Calculated properties

HSE06 gives bismuth niobate (BiNbO4) (Cmc21) a formation energy per atom of -2.19 eV/atom.

PET-OMat-S (machine-learned potential) predicts that C4Hf2SiTi (P3m1) (P3m1 configuration, 30% heteroatomic pairs) has a formation energy per atom of -0.18 eV/atom.

rMS-RPBEl predicts that Bi2S2Te (I4/mmm) (remark: doubtful: it includes the strain energy of another functional's geometry) has a formation energy per atom of 0.01 eV/atom.

MACE-MPA-0 (machine-learned potential) gives La2O6PtZn (R-3) a formation energy per atom of -2.34 eV/atom.

WC gives GaMgSSb (R3m) (remark: doubtful: it includes the strain energy of another functional's geometry) a formation energy per atom of -0.68 eV/atom.

WC gives Al2Co2Sn (P-3m1) (remark: doubtful: it includes the strain energy of another functional's geometry) a formation energy per atom of -0.33 eV/atom.

r2SCAN gives Pb2MnO3 (P-3m1) a formation energy per atom of -1.23 eV/atom.

PET-OMAD-S (machine-learned potential) gives Al2Ga2BP5 (R3m) (R3m order with 29% unlike pairs) a formation energy per atom of -0.32 eV/atom.